Sc2PdGa3 (P63/mmc), neutral H interstitial, 36-atom cell, from the pure elements / r²SCAN+D3(BJ)-ATM (remark: doubtful: it includes the strain energy of another functional's geometry) / formation energy 0.30 eV
TaNiSi (P6̄2m, No. 189), neutral V_Ta, 27-atom cell, from the pure elements / r²SCAN / formation energy 1.40 eV
Mg₂Cd₄S₃Se₃ (P3m1, No. 156), neutral V_Cd (next to 4 Se), 48-atom cell, from the pure elements / PET-OMAD-S (machine-learned potential) / formation energy 3.08 eV
RbBe4As3 (P4/mmm), neutral Be vacancy, 32-atom cell, from the pure elements / MACE-MPA-0 (machine-learned potential) / formation energy 0.41 eV
In5Ga3P6As2 (Pm), neutral Ga-on-In antisite (site 2 of 5), 32-atom cell, from the pure elements / HSE06 (remark: doubtful: it includes the strain energy of another functional's geometry) / formation energy -0.21 eV
TiMo6Al (C2/m), neutral Mo vacancy (next to 2 Al, 4 Mo and 2 Ti), 24-atom cell, from the pure elements / MACE-MPA-0 (machine-learned potential) / formation energy 2.66 eV
Ir₂AuZn₃ (Cmmm, No. 65), neutral V_Ir, 24-atom cell, from the pure elements / r²SCAN / formation energy 0.62 eV
GaAl₄P₄Sb (Cm, No. 8), neutral V_P (site 2 of 4), 30-atom cell, from the pure elements / SevenNet-0 (machine-learned potential) / formation energy 2.80 eV
IrCuIn₄ (Fmmm, No. 69), neutral In_Ir, 24-atom cell, from the pure elements / r²SCAN (remark: doubtful) / formation energy 1.39 eV
Ni7B3 (P63mc), neutral B vacancy, 40-atom cell, Ni-rich / r²SCAN / formation energy 0.47 eV
KScSeTe (R3m, No. 160), neutral V_Te, 28-atom cell, from the pure elements / MS1 (remark: doubtful: it includes the strain energy of another functional's geometry) / formation energy 3.59 eV
BaH₂O₇Br₂ (C2/c, No. 15), neutral V_Br, 24-atom cell, from the pure elements / HSE06 / formation energy 0.87 eV
CoPdNi₂ (Cm, No. 8), neutral Co_Pd, 36-atom cell, from the pure elements / MACE-MPA-0 (machine-learned potential) / formation energy 0.02 eV
InGa₂Al₂N₅ (Imm2, No. 44), neutral Ga_Al, 30-atom cell, from the pure elements / HSE06 / formation energy 1.90 eV
TaCoAl₅ (P4/mmm, No. 123), neutral Ta_Al (12-fold site), 28-atom cell, from the pure elements / SCAN+rVV10 (remark: doubtful: it includes the strain energy of another functional's geometry) / formation energy -0.37 eV
double perovskite Ba₂CdTeO₆, neutral V_O, 30-atom cell, from the pure elements / PBEsol / formation energy 3.27 eV
Ba8Pd3Cu (R-3m), neutral Pd interstitial, 24-atom cell, from the pure elements / r²SCAN / formation energy -1.04 eV
Ge₁₁Si (C2, No. 5), neutral V_Ge (site 4 of 6), 48-atom cell, Si-rich / vdW-DF3-opt1 (remark: doubtful: it includes the strain energy of another functional's geometry) / formation energy 1.98 eV
Ti₃IrCo₂ (P4/mmm, No. 123), neutral V_Ti (8-fold site), 24-atom cell, from the pure elements / r²SCAN (remark: doubtful: it includes the strain energy of another functional's geometry) / formation energy 2.82 eV
Y₆In₂CO (Fm3̄m, No. 225), neutral V_In, 30-atom cell, from the pure elements / r²SCAN / formation energy 4.77 eV
ScCuSnS₃ (P2₁/m, No. 11), neutral Heᵢ, 36-atom cell, from the pure elements / MS0 (remark: doubtful: it includes the strain energy of another functional's geometry) / formation energy 0.83 eV
Ba₂SrCa (P4mm, No. 99), neutral Baᵢ, 32-atom cell, from the pure elements / r²SCAN / formation energy 1.45 eV
SrCuGa6 (P4/mmm), neutral Ga vacancy (next to 2 Cu and 3 Ga), 32-atom cell, from the pure elements / optB88-vdW (remark: doubtful: it includes the strain energy of another functional's geometry) / formation energy 0.71 eV
Pd5Sn (R32), neutral H interstitial, 24-atom cell, Sn-rich / HSE06 (remark: doubtful: it includes the strain energy of another functional's geometry) / formation energy -0.18 eV
Mg2Cu5Ga4 (Fmmm), neutral Cu-on-Mg antisite, 33-atom cell, from the pure elements / HSE06 (remark: doubtful: it includes the strain energy of another functional's geometry) / formation energy 0.67 eV
Hf₃Ti₇Ga₃Sb₃ (P6̄2m, No. 189), neutral Ga_Sb, 32-atom cell, from the pure elements / rev-vdW-DF2 (remark: doubtful: it includes the strain energy of another functional's geometry) / formation energy 0.14 eV
Ca₂Ga₇Ge (P4̄m2, No. 115), neutral V_Ca, 30-atom cell, from the pure elements / PET-MAD-S 1.6 (machine-learned potential) / formation energy 2.13 eV
MgTi₂Pd₄Zn (R3̄m, No. 166), neutral V_Ti, 32-atom cell, from the pure elements / HSE06 (remark: doubtful: it includes the strain energy of another functional's geometry) / formation energy 1.80 eV
Si₅Ge₄Sn (C2, No. 5), neutral Sn_Si (next to 1 Ge, 2 Si and 1 Sn), 40-atom cell, from the pure elements / PET-OMat-S (machine-learned potential) / formation energy 0.37 eV
Zr₃TiC₂Sn₂ (P3m1, No. 156), neutral V_Zr (site 2 of 3), 32-atom cell, from the pure elements / HSE06 (remark: doubtful: it includes the strain energy of another functional's geometry) / formation energy 4.34 eV
Au₄In₄Bi₃Sb (Cm, No. 8), neutral In_Au (next to 5 In and 3 Sb), 36-atom cell, from the pure elements / HSE06 (remark: doubtful: it includes the strain energy of another functional's geometry) / formation energy 0.95 eV
Rh₃PtGa₂ (P2/m, No. 10), neutral V_Pt, 24-atom cell, from the pure elements / PET-OMat-S (machine-learned potential) / formation energy 1.59 eV